Simulation summary

the (0001) hcp lutetium surface (13.4 Å thick layer) was studied in PET-MAD-S 1.6 (machine-learned potential), where its surface energy equals 1.24 J/m2.
Within PET-OMAD-S (machine-learned potential), KNa (Pm-3m) is found to have an energy of mixing from K and Na in the Im-3m structure of 21.21 meV/atom.